{"compound": "ordered Ga0.4Al0.6P", "space_group": "Cm", "system": "uniaxially strained by +1.5% along [100], zero transverse strain", "method": "rSCAN", "energy relative to the unstrained cell [meV/atom]": 2.446, "uniaxial stress, positive in tension [GPa]": 2.640}
{"compound": "Sr2RuCuZn6", "space_group": "C2/m", "system": "+1% biaxial strain in the (001) plane", "method": "r²SCAN", "lattice constant a [Å]": 11.23, "lattice constant b [Å]": 6.507, "lattice constant c [Å]": 6.780, "density [g/cm³]": 5.877, "mean distance to the nearest neighbour [Å]": 2.562, "shortest distance from Sr to its first shell of neighbours [Å]": 3.346}
{"compound": "1T-NbSe2", "space_group": "P-3m1", "method": "rVV10", "formation energy [eV per atom]": -0.78}
{"compound": "B6N3As2Sb", "space_group": "Cm", "method": "SOGGA", "remark": "doubtful: it includes the strain energy of another functional's geometry", "formation energy [eV per atom]": 0.10}